Q: What does r2SCAN+rVV10 with HSE06 band edges give for rhombohedral ZnPdF$_{6}$(01$\bar{1}$2)/tetragonal Bi$_{2}$MgO$_{6}$(101)?
A: The valence band lineup (ZnPdF$_{6}$ measured from Bi$_{2}$MgO$_{6}$) is -1.16 eV and the conduction band lineup (ZnPdF$_{6}$ measured from Bi$_{2}$MgO$_{6}$) is 1.67 eV.

Q: What does r2SCAN+rVV10 give for cubic Pt(111) on trigonal SrZn$_{2}$As$_{2}$(0001) (remark: this method failed a lab check: work of separation)?
A: The ideal work of separation (W$_{sep}$) is 2.22 J m⁻².

Q: What does r2SCAN+rVV10 with HSE06 band edges give for orthorhombic RuB$_{2}$(110) deposited on tetragonal Mg$_{2}$NF(001), lattice match 3 (remark: this method failed a lab check: a barrier's change between two metals on one substrate)?
A: The electron Schottky barrier is 1.17 eV and the hole Schottky barrier is 2.51 eV.

Q: What does r2SCAN with HSE06 band edges give for PdIn/CdZnTe$_{2}$(001) (remark: this method failed a lab check: a barrier's change between two contacts on one III–V crystal; this method failed a lab check: a barrier's change between two nitrides or other such compounds on Si or Ge)?
A: The electron Schottky barrier is 0.680 eV and the hole Schottky barrier is 0.796 eV.

Q: What does r2SCAN+rVV10 give for monoclinic Pt$_{5}$Se$_{4}$(001) on cubic Na$_{2}$Te(111) (remark: this method failed a lab check: work of separation)?
A: The ideal work of separation (W$_{sep}$) is 0.540 J m⁻².

Task: estimate the r2SCAN+rVV10 with HSE06 band edges result for monoclinic BaTi$_{2}$O$_{5}$(10$\bar{1}$)/tetragonal BaTiO$_{3}$(110).
Answer: valence band lineup (BaTi$_{2}$O$_{5}$ measured from BaTiO$_{3}$) 0.123 eV and conduction band lineup (BaTi$_{2}$O$_{5}$ measured from BaTiO$_{3}$) 0.409 eV

Task: estimate the DFT-r2SCAN result for the (11-3) surface of Sr2YNbO6 (P21/c).
Answer: surface formation energy 1.20 J m⁻²

Q: What does r2SCAN+rVV10 give for quartz-type SiO$_{2}$(0001) covered by Rh(001)?
A: The interfacial separation is 3.07 Å.